DFT results

| Formula | Space group | Case | Functional | Remark | Result |
|---|---|---|---|---|---|
| SiH2N(C(CH3)(NCH(CH3)2))(CH(CH3)2)* dissociation on Si-terminated NiSi2(111) (forming SiHN(C(CH3)(NCH(CH3)2))(CH(CH3)2)* + H*) | - | - | rev-vdW-DF2 | - | Si-H separation at the saddle point for the dissociating bond 1.66 Å; imaginary frequency of the transition state (magnitude, rigid slab) 516 cm⁻¹; net Bader charge on the adsorbate in the activated complex -0.31 e; ΔZPE‡ (forward) -0.09 eV |
| MgO (magnesium oxide) | Fm-3m | scandium replacing magnesium (Sc_Mg), lowest formation energy configuration for each q | HSE06 | not checked against measurements | elastic dipole P at charge +1, Fermi level at the valence band maximum, with Pij = P δij (positive for expansion of the host) 4.6 eV |
| gas-phase ion-pair formation e⁻ + Se(iPr)Cl → Se(iPr)⁺ + Cl⁻ + e⁻ | - | - | r2SCAN-D4//ωB97X-D3(BJ) | not checked against measurements | thermodynamic threshold (T = 0 K) 7.62 eV |
| H/Cu(100) with 23.7 H atoms nm⁻² adsorbed on the originally clean surface | - | 1.01 nm² supercell | r2SCAN+rVV10 | a rebuilt layer, which a real surface needn't reach; this method missed its lab check on level shifts | vacuum level relative to the Fermi level 5.02 eV; modification-induced work function change, ΔΦ 0.42 eV |
| amorphous multicomponent oxide with In, Ga and Zn cations in a mole ratio of 2:1:3 | - | O vacancy (charge +1; the missing O was bonded to 2 In, 1 Ga and 1 Zn; nearest metals In at 1.9 Å, Zn at 2.2 Å, Ga at 2.3 Å, In at 2.8 Å and Zn at 3.7 Å) | HSE06 | not checked against measurements; a learned potential made the glass | energy measured from the midpoint of the two neighbouring charge states' energies (never thermodynamically stable if positive) 1.02 eV |
| [Al(C5HF6O2)(H2O)4]²⁺(aq) | - | octahedral, singlet, ligand bound by 2 carbonyl O; ligand, in any protonation state: hexafluoroacetylacetonate | B3LYP-D4/C-PCM with no outer waters | - | O–H bond length for the most positively charged H 0.973 Å; ZPE correction 443.5 kJ mol⁻¹; coordination number of Al 6 |
| gas-phase reaction ZrCl(NMe2)3 → ZrCl(NMe2)2 + NMe2 | - | - | a collision-limit estimate on PBE0-D3(BJ) | not checked against measurements | upper bound on log10(k∞/s⁻¹) at 200 °C -19.7; upper bound on log10(k∞/s⁻¹) at 300 °C -12.8; upper bound on log10(k∞/s⁻¹) at 400 °C -7.9 |
| an isolated pair of neutral Si and Cr atoms | - | lowest electronic state found | scalar-relativistic r2SCAN | - | E_HOMO at R = 0.45 Å -5.70 eV; E_HOMO at R = 0.5 Å -6.08 eV; E_HOMO at R = 0.6 Å -6.00 eV; E_HOMO at R = 0.7 Å -5.11 eV; E_HOMO at R = 0.8 Å -3.95 eV; E_HOMO at R = 0.9 Å -3.63 eV |